Simulation summary

We ran detailed balance with unit sticking on optB88-vdW//rev-vdW-DF2 on CF2CCHCCF adsorbed on Al/Cu-terminated θ-CuAl2(101) (remark: the same calculation in rev-vdW-DF2 missed its lab check on binding energies) and found that its log10 of the desorption rate constant in s⁻¹ at 200 °C is -21.7, its log10 of the desorption rate constant in s⁻¹ at 300 °C is -14.4 and its log10 of the desorption rate constant in s⁻¹ at 400 °C is -9.3.

When CH3 on Al-terminated Ni2Al3(10-11) is calculated with detailed balance with unit sticking on rev-vdW-DF2 (remark: this method missed its lab check on binding energies), the log10 of the desorption rate constant in s⁻¹ at 200 °C is -11.2, the log10 of the desorption rate constant in s⁻¹ at 300 °C is -6.6 and the log10 of the desorption rate constant in s⁻¹ at 400 °C is -3.3.